Calculated properties

According to ωB97M(2) with measured sublimation enthalpies, the reaction Co(iPr-amd)2(g) + 24 H2O(g) → Co(s) + 12 CO2(g) + 4 HCN(g) + 39 H2(g) (iPr-amd: N,N'-diisopropylacetamidinate) (remark: the same calculation in ωB97M-V missed its lab check) has a 298 K reaction enthalpy of 18.24 eV.
According to ωB97M-V with measured sublimation enthalpies, the reaction Ni(iPr-dad)2(g) + 19 O2(g) → Ni(s) + 12 CO2(g) + 4 HCN(g) + 14 H2O(g) (iPr-dad: 1,4-diisopropyl-1,4-diazabutadiene) (remark: this method missed its lab check) has a 298 K reaction enthalpy of -76.63 eV.
According to ωB97M(2) with measured sublimation enthalpies, the reaction Ru(chd)(CO)3(g) + 2 O2(g) → Ru(s) + C6H6(g) + 3 CO2(g) + H2O(g) (chd: 1,3-cyclohexadiene) (remark: the same calculation in ωB97M-V missed its lab check) has a 298 K reaction enthalpy of -9.17 eV.
At the ωB97M-V with measured sublimation enthalpies level, the reaction Rh(hfac)(CO)2(g) + 5/4 HCHO(g) → Rh(s) + 2 CF3CHO(g) + 1/2 C2H2(g) + 13/4 CO(g) + 1/4 H2(g) (hfac: hexafluoroacetylacetonate) (remark: this method missed its lab check) shows a 298 K reaction enthalpy of 1.93 eV.
According to CCSD(T) with measured sublimation enthalpies, the reaction W(CO)6(g) + 2 (CH3)3CNH2(g) → W(s) + 11/4 CH3C(CH2)CH3(g) + 3 CO2(g) + N2(g) has a 298 K reaction enthalpy of -0.33 eV.
According to CCSD(T) with measured sublimation enthalpies, the reaction 1/3 [CuCl]3(g) + 1/4 (CH3)2NNH2(g) → Cu(s) + 1/4 CH2NH(g) + 1/4 HCN(g) + HCl(g) has a 298 K reaction enthalpy of 0.46 eV.
According to ωB97M(2) with measured sublimation enthalpies and rev-vdW-DF2's formation energy of the solid, the reaction ScCl3(g) + 7 SiHCl3(g) → ScSi(s) + 6 SiCl4(g) + 7/2 H2(g) (remark: the same calculation in ωB97M-V missed its lab check) has a 298 K reaction enthalpy of 0.10 eV.
At the ωB97M-V with measured sublimation enthalpies level, the reaction Ir(MeCp)(chd)(g) + 12 H2O(g) → Ir(s) + C6H6(g) + 6 CO2(g) + 33/2 H2(g) (chd: 1,3-cyclohexadiene) (remark: this method missed its lab check) shows a 298 K reaction enthalpy of 4.54 eV.